[r2SCAN meta-GGA] Re (space group P6₃/mmc), Te replacing Re at the I2 fault, (0001) plane, (remark: not checked against measurements; the reference site may not be converged): ΔE_seg (site adjacent to the fault plane, nearest position, negative = segregation favored) = 0.109 eV, minimum segregation energy among sites near the fault, negative if attractive = -0.058 eV
[r2SCAN ΔSCF on r2SCAN+rVV10 geometries] clean (111) surface of aluminum, surface Al atom (bonded to 6 Al, and to Cl of the adsorbate; 0.3 Å above the adsorbate-free surface's top heavy atom) beside the adsorbed product of the step MoOCl4 → MoOCl3* + Cl*, areal coverage of 0.91 per square nanometer (remark: its lab check passed, but had no case like this; the product may have lower forms): Al 2p3/2 binding energy (referenced to the Fermi level, calibrated to one measured line) = 72.99 eV, Al 2p3/2 chemical shift referenced to the substrate's own Al 2p3/2 line = 0.34 eV, initial-state component of the Al 2p3/2 binding energy shift with respect to the substrate line = 0.26 eV, final-state relaxation term in BE(Al 2p3/2) − BE(substrate Al 2p3/2) = 0.08 eV
[LDA on r2SCAN+rVV10 geometries] a free-standing (101) film of 8 cation layers cut from polar orthorhombic (Pca21) HfO2, polar axis c, at +3% biaxial strain, bare (remark: not checked against measurements; includes the effect of the field from its faces' net charge; it may have no barrier to the lower form; only metastable): slab excess energy over the equally strained bulk, divided by the combined area of both faces = 1.919 J/m2, ΔE vs. unstrained bulk m-phase (P21/c) = 727.0 meV per cation
[ωB97M-V//r2SCAN+rVV10] ZrF₄(100) in the β phase, reaction Zr(CH3)* + F* + CH4(g) → Zr(CH3)2* + HF(g) at a top Zr atom (originally bonded to 6 F), simulation cell with a 1.54 nm² cross-section parallel to the surface (remark: not checked against measurements): ligand-uptake reaction energy = 2.53 eV
[r2SCAN meta-GGA] single N-for-O substitution in an amorphous oxide with cation composition In:Ga:Zn = 4:1:1, O site originally coordinated by three In atoms at 2.04, 2.09 and 2.12 Å (remark: a learned potential made the glass; not checked against measurements, and a related check on crystals missed; one site in one model): ε(-1/+1) − Ev = 1.08 eV
[optB88-vdW//rev-vdW-DF2] adsorbate layer of CO on CoSi₂(111) with Si termination, 1.12 nm² of surface per periodic cell (remark: not checked against measurements): adsorption energy per adsorbate averaged over the adlayer, 0.9 per square nanometre, negative if bound = -1.45 eV, adsorption energy per adsorbate averaged over the adlayer, 3.6 per square nanometre, negative if bound = -1.25 eV, adsorption energy per adsorbate averaged over the adlayer, 5.4 per square nanometre, negative if bound = -1.10 eV, adsorption energy per adsorbate averaged over the adlayer, 8.1 per square nanometre, negative if bound = -0.88 eV, adsorption energy per adsorbate averaged over the adlayer, 9.9 per square nanometre, negative if bound = -0.78 eV, adsorption energy per adsorbate averaged over the adlayer, 11.7 per square nanometre, negative if bound = -0.72 eV
[transition-state theory on rev-vdW-DF2//r2SCAN+rVV10 (no better than guessing on published processes)] bare Mo(110) versus amorphous Si₃N₄ with 4.3 NH₂ and 4.3 NH per nm², initial uptake of bis(tert-butylimido)bis(dimethylamido)molybdenum after the inhibitor acetic acid (100 Pa; a layer with a one-molecule gap in each cell wherever it stays), at 10 Pa precursor (remark: this method missed its lab check on sticking probabilities; first steps on ideal surfaces, not a film's selectivity; one patch of a glass that a learned potential made; the slab has a lower form; this approach missed its lab check on selectivity; uptake on Si3N4 is rough): orders of magnitude by which uptake on Mo(110) is faster than on Si₃N₄ at 150 °C = 2.8
[r2SCAN meta-GGA] amorphous gallium zinc oxide with an atomic Ga:Zn ratio of 5:1, O atom (bonded to 3 Ga; 3.92 Å from the defect) at an O vacancy holding one H (charge -1; as H on metal; the missing O was bonded to 3 Ga; nearest metals Ga at 1.5 Å, Ga at 1.7 Å, Ga at 1.9 Å, Ga at 3.3 Å and Ga at 3.5 Å) (remark: not checked against measurements; a learned potential made the glass; metals trap two of the electrons, and in HSE06 such forms are almost never as stable as charge +1; without the cell's charged background, about 0.2 eV higher per unit of positive charge; with the core hole its sign may differ): O 1s binding energy shift in the initial-state approximation, relative to the O mean in the pristine film = 0.54 eV, initial-state contribution to the O 1s binding energy shift, referenced to the same atom with no defect present = -0.12 eV
[PBE0-D3(BJ)] the gas-phase reaction Hf(vinyl)Cl3 → HfCl3 + vinyl (remark: not checked against measurements): ΔH_diss(298 K) of the bond = 346.7 kJ mol⁻¹, ΔS(298 K, 1 bar) for the reaction = 162 J/(mol K)
[PBEsol on r2SCAN+rVV10 geometries] vacuum-separated ZrO₂ (101) slab containing 8 cation planes and constructed from the nonpolar orthorhombic structure (space group Pbcn), Miller indices referred to a 5.0 × 5.6 × 5.2 Å cell, 2 H₂O adsorbed per 41 Å² surface cell on each side (remark: the same calculation in r2SCAN+rVV10 missed its lab check; the Pbcn crystal isn't quite a minimum; it may have no barrier to the lower form; rough, as the bare film leaves this phase; only metastable): E_ads per H₂O on the clean slab (negative if exothermic) = -1.012 eV
[DD-PBE0 on HSE06 geometries] Si₂N₂O (space group Cmc2₁), Hᵢ-C_N, charge -1, spin 1/2, about C1 symmetry, nucleus: Si with 1 O at 1.64 Å, 2 N at 1.73 to 1.74 Å and 1 C at 1.78 Å, 2.44 Å from the atom with the most spin (remark: this charge is never the stable one; the isotropic part lacks core polarization): ²⁹Si a_iso = -1.35 MHz, ²⁹Si anisotropic HFCC A_aniso (A∥ = A_iso + 2A_aniso) = -3.89 MHz
[r2SCAN+rVV10] ZrO₂ (polar orthorhombic Pca2₁) doped with Nd on 6.25% of the cation sublattice and charge-balanced by vacancies on 1.56% of O sites, relaxed lattice parameters and positions (zero stress), one Zr₃₀Nd₂O₆₃ SQS, no configurational averaging: V per cation = 34.46 Å3, mean polar off-site displacement of the anion sublattice from fluorite = 0.274 angstrom
[RPBE ΔSCF on r2SCAN+rVV10 geometries] clean TiN(100), C atom (in C3H7Cl2Si; bonded to 2 H and 2 C) of reacted Si(nPr)Cl3 (split into C3H7Cl2Si (on Ti) and Cl (on Ti)), areal coverage of 0.86 per square nanometer (remark: not checked against measurements; other products may be lower; the hole is probably overscreened in this small cell; a charge-transfer final state, so the main line may lie higher): core-level C 1s binding-energy shift (relative to C bonded to 2 H and 2 C in gaseous Si(nPr)Cl3, after adding the adsorbate-free surface's work function) = -2.58 eV
[PW6B95-D3(BJ)//ωB97X-D3(BJ)] gas-phase reaction Hf(N(CH3)2)3Cp + SiH3OH → Hf(N(CH3)2)2(OSiH3)Cp + HN(CH3)2, second reactant: a molecular model of a lone silanol, in its smallest model; surface modeled: silica (remark: not checked against measurements): singlet TS enthalpy relative to isolated reactants (T = 298 K) = -29.5 kJ mol⁻¹
[r2SCAN-D4/SMD//B3LYP-D4] the aqueous cleavage of the B-N bond of B(OH)2-NHB(NH2)2 (a cluster model of boron nitride) by water, 3 further explicit waters, in pure water, associative path (remark: this method missed its lab check): complexation free energy at 25 °C (reactant complex minus separated reactants) = 14.7 kJ mol⁻¹, Gibbs free energy of the first intermediate (adduct) relative to the separated reactants at 25 °C = 54.7 kJ mol⁻¹, G(TS2, 3 H transfers) − G(separated reactants) at 25 °C = 69.0 kJ mol⁻¹, ΔG(separated reactants → adduct Int2) at 25 °C = 8.7 kJ mol⁻¹, ΔG(separated reactants → B-N cleavage TS3) at 25 °C = 17.0 kJ mol⁻¹, free energy of the product complex with respect to the isolated reactants at 25 °C = -16.3 kJ mol⁻¹
[DD-PBE0 on HSE06 geometries] α-quartz SiO₂, Ptᵢ defect, charge -1, spin 1/2, about C1 symmetry, nucleus: Pt with 1 Si at 2.20 Å and 2 O at 2.34 to 2.35 Å, part of the defect and with the most spin (remark: transition-metal guests' couplings missed their lab check; this charge is never the stable one; the orbital term is left out, and may be large): b(¹⁹⁵Pt) (A∥ = a_iso + 2b) = 129 MHz
[RPBE at r2SCAN's lattice] C-type Sc₂O₃, V_Sc-N_O, charge state +2, C1 symmetry: average N–O bond length over 2 bonds to the defect N = 1.274 angstrom
[HISS] wurtzite GaN, Au_Ga defect, M_tot = 1 μ_B at q = -1, M_tot = 0 μ_B at q = -2 (remark: from an extrapolated curve; such barriers missed their lab check, and real ones can be far lower): hole capture barrier Eb (classical, CCD, initial charge state q = -2) = 1.55 eV
[r2SCAN meta-GGA] amorphous indium gallium zinc oxide with an atomic ratio of In:Ga:Zn = 1:1:2, Zn atom (bonded to 4 O; 2.83 Å from the defect) at an O vacancy holding one H (charge +1; as H on metal; the missing O was bonded to 1 In and 2 Zn; nearest metals Zn at 1.8 Å, In at 2.0 Å, Zn at 2.8 Å, Zn at 2.9 Å and Zn at 3.0 Å) (remark: such values missed their lab check; a learned potential made the glass; the sign means little, as η is near 1): ⁶⁷Zn quadrupolar coupling constant C_Q = -33.5 MHz, quadrupolar asymmetry = 0.96
[HSE06 hybrid DFT] an O vacancy with added H near the interface of amorphous Al2O3 on amorphous InGaZn4O7, 0.1 Å into the amorphous Al2O3 from interface 1 (remark: one site in one model; the passivant doesn't stay bonded at the defect; its depth differs with its charge): total spin moment in charge state +2 = 1 Bohr magnetons, length of the shortest bond formed by the H atom, with O, charge state +2 = 0.980 angstrom, partial charge of the hydrogen atom from intrinsic atomic orbitals, charge state +2 = 0.31 e, maximum Hirshfeld spin moment on a single atom (Zn), charge state +2 = 0.28 Bohr magnetons
[HSE06 hybrid DFT] O vacancy in the vicinity of the a-InGaZnO₄/a-Al₂O₃ interface, distance to interface 2 = 3.1 Å, in a-Al₂O₃, Al coordination number 3 (remark: one site in one model; shallow levels aren't counted; a lower structure may be missing): most stable charge state over the full EF range of the a-InGaZnO₄ bandgap = 2 e
[ωB97M-V//r2SCAN+rVV10] atomic H adsorbed on bare zinc-blende ZnS(110), surface concentration 0.82E14 cm-2 (remark: the same calculation in r2SCAN+rVV10 missed its lab check; a bond of the surface opens): adsorption energy, negative when adsorption is favourable = -0.58 eV, energy of adsorption from half an isolated H₂ molecule = 1.78 eV
[HSE06 (partly with r2SCAN force constants) + T-matrix and Boltzmann transport] zinc blende AlP (space group F4̄3m), Hᵢ defect, +1 charge state, 1 × 10²⁰ defects per cm³, excluding phonon scattering by free carriers (remark: the same calculation in r2SCAN missed its lab check on dopants that give free carriers; the defect's scattering is probably a little low; rough, as an atom is too loosely held to be harmonic): mean phonon-defect scattering rate at 1 THz (force-constant perturbation only) = 1.1 ns⁻¹, mean phonon-defect scattering rate at 1.5 THz (force-constant perturbation only) = 12 ns⁻¹, mean phonon-defect scattering rate at 2 THz (force-constant perturbation only) = 140 ns⁻¹, mean phonon-defect scattering rate at 3 THz (force-constant perturbation only) = 96 ns⁻¹, mean phonon-defect scattering rate at 4 THz (force-constant perturbation only) = 73 ns⁻¹, mean phonon-defect scattering rate at 6 THz (force-constant perturbation only) = 49 ns⁻¹
[harmonic transition-state theory on rev-vdW-DF2] RhCl(PF₃)₂(a) + SiH₃(a) → Rh(PF₃)₂(a) + SiH₃Cl(a) step at the silicon-terminated (011) plane of the MnP-type phase of RhSi (indexed with b < a < c) (remark: this method missed its lab check on barriers): log10 of the forward rate constant in s⁻¹ at 200 °C, per site at unit coverages = 3.3, log10 of the forward rate constant in s⁻¹ at 300 °C, per site at unit coverages = 5.0, log10 of the forward rate constant in s⁻¹ at 400 °C, per site at unit coverages = 6.2, 300 °C reverse rate constant per site at unit coverages, log10(k/s⁻¹) = 9.6
[r2SCAN meta-GGA] zinc blende SiC, Zn_C defect: shortest Zn–C bond length, q = +4 = 2.14 angstrom, displacement of Zn from the lattice site in charge state +4 = 1.30 angstrom, shortest Zn–Si bond length, q = +3 = 2.22 angstrom, displacement of Zn from the lattice site in charge state +3 = 0.14 angstrom
[DD-r2SCAN] sapphire (Al₂O₃), Rhᵢ defect, spin-polarized, total moment 0 μB at charge state +3 and 1 μB at charge state +2, not the lowest-energy structure but a metastable one at charge state +3: ε(+2/+3) − Ev = 4.14 eV, Ec − ε(+2/+3) = 6.01 eV
[r2SCAN+rVV10] BF₃/θ-TaN(0001) with a full monolayer of NH on the next-layer N positions, molecular adsorption, coverage 1.12 nm⁻² (remark: an idealized termination; a bond of the surface opens): shortest interfacial B-N bond, adsorbate B to substrate N = 1.54 angstrom, smallest H-acceptor separation among surface-donated N-H···F hydrogen bonds = 1.66 angstrom, largest B-F bond length change, adsorbed minus free molecule = 0.128 angstrom
[HSE06 (partly with r2SCAN force constants) + T-matrix and Boltzmann transport] wurtzite ZnO (space group P63mc), In on Zn's site, charge +1, no free-carrier scattering, 1e20 defects/cm³ (remark: the same calculation in r2SCAN missed its lab check on dopants that give free carriers; the defect's scattering is probably a little low): mean phonon relaxation rate due to defect scattering at 1.5 THz = 1.6 ns⁻¹, mean phonon relaxation rate due to defect scattering at 2 THz = 9.7 ns⁻¹, mean phonon relaxation rate due to defect scattering at 3 THz = 38 ns⁻¹, mean phonon relaxation rate due to defect scattering at 4 THz = 23 ns⁻¹
[r2SCAN+rVV10] Bi adatom on free-standing monolayer 2H-MoSe₂ (remark: such values missed their lab check): ε(0/+1) − Ev = 0.31 eV, donor ionization energy (0/+1) = 1.26 eV, vacuum-referenced (+1/0) charge transition level = -5.27 eV, acceptor ionization energy (-1/0) = 1.95 eV, Ec − ε(-1/0) = -0.38 eV, vacuum-referenced (0/-1) charge transition level = -3.63 eV
[binary-encounter-Bethe (BEB) theory on Hartree-Fock orbitals with an ωB97M-V threshold] gaseous SnMe3(OSiH3), name: trimethyl(siloxo)tin (remark: not checked against measurements): total EI cross section (70 eV) = 17.6 Å², total EI cross section (100 eV) = 17.0 Å², total EI cross section (200 eV) = 13.3 Å², total EI cross section (500 eV) = 7.69 Å², total EI cross section (1000 eV) = 4.63 Å²
[ωB97M-V/SMD//B3LYP-D4 with 12 explicit outer waters] [Ge(OH)₃(H₂O)₂]+ in aqueous media, TBP geometry, singlet: average net IAO charge on all outer waters combined = 0.42 e
[r2SCAN meta-GGA] glassy InGaZnO₄, Zn atom (bonded to 3 O; to 4 O without the defect; 2.65 Å from the defect) at an O vacancy (charge 0; the missing O was bonded to 1 In, 1 Ga and 1 Zn; nearest metals In at 1.6 Å, Ga at 1.6 Å, Zn at 2.7 Å, Zn at 3.1 Å and Ga at 3.4 Å) (remark: such values missed their lab check; a learned potential made the glass): ⁶⁷Zn quadrupolar coupling constant C_Q = 41.8 MHz, quadrupolar asymmetry = 0.60